Q: What does RPBE give for B2 CoGa (space group Pm-3m)?
A: The density of states within about 0.2 eV of the Fermi level is 0.644 states/eV per atom, the mean Fermi velocity is 2.453 10⁵ m/s, the Drude plasma energy (mean over directions) is 3.981 eV and the resistivity times mean free path, ρλ (mean over directions) is 14.68 10⁻¹⁶ Ω m².